DFT results

Within ωB97X-V, the WOF<sub>4</sub> + SiH<sub>2</sub>Cl<sub>2</sub> → WO(SiHCl<sub>2</sub>)F<sub>3</sub> + HF silylation transition state in the gas phase (singlet path) is found to have a r(W–F) for the bond being broken of 2.15 Å, a Mayer bond index of the breaking W···F bond of 0.44, a r(H–Si) for the bond being broken of 1.85 Å, a Mayer bond index of the breaking H···Si bond of 0.37, a r(W–Si) for the bond being formed of 2.86 Å and a forming-bond W-Si Mayer BO of 0.48.